* a-InZnO (In:Zn = 1:5), O atom (bonded to 1 In and 3 Zn; 2.85 Å from the defect) at an O vacancy holding two H (charge 0; as two H on metals; the missing O was bonded to 4 Zn; nearest metals Zn at 1.9 Å, Zn at 1.9 Å, Zn at 2.3 Å, Zn at 2.4 Å and Zn at 3.1 Å): r2SCAN meta-GGA (remark: such values missed their lab check; a learned potential made the glass) ¹⁷O quadrupole coupling C_Q (eQV_zz/h) 2.96 MHz, EFG asymmetry parameter η 0.77
* amorphous phase of In-Ga-Zn-O with 2:3:1 cation stoichiometry, O atom (bonded to 1 In and 2 Ga; 3.87 Å from the defect) at interstitial H (charge -1; as H on metal; nearest metals In at 1.9 Å, In at 1.9 Å, In at 2.8 Å, Ga at 3.0 Å and Ga at 3.1 Å): HSE06 on r2SCAN geometries (remark: such values missed their lab check; a learned potential made the glass; usually not the lowest form at this charge; includes a lasting rearrangement of the glass; the sign means little, as η is near 1) ¹⁷O quadrupole coupling C_Q (eQV_zz/h) 3.11 MHz
* near-surface diffusion of F deeper into Al/Rh-terminated RhAl(110), the most weakly bound atom of an adsorbed layer of 10.6 F atoms/nm² (8 per cell), with the others left on the surface, from its most stable site on the surface to that 2.15 to 4.3 Å deep: BEEF-vdW on rescaled rev-vdW-DF2 geometries (remark: not checked against measurements; the layer reconstructs the surface, and other reconstructions may be lower; metastable, as a structure with another adatom moved lies lower) overall barrier height excluding zero-point energy 4.25 eV
* monoclinic hafnium(IV) oxide [#14], nearest-neighbor N$_{O}$–Ta$_{Hf}$ pair, in its lowest form at each charge: r2SCAN meta-GGA (remark: the pair may not be bound; the supercell may bias an open shell's anisotropy; not checked against measurements) minimum principal component of the elastic dipole tensor, charge state +3, Fermi level at the valence band maximum (positive for expansion) -5.1 eV, middle principal elastic dipole moment at charge +3, Fermi level at VBM (sign convention: positive expands the crystal) 0.9 eV, largest principal elastic dipole component, q = +3, Fermi level referenced to and set at the VBM (positive sign for lattice dilation) 9.0 eV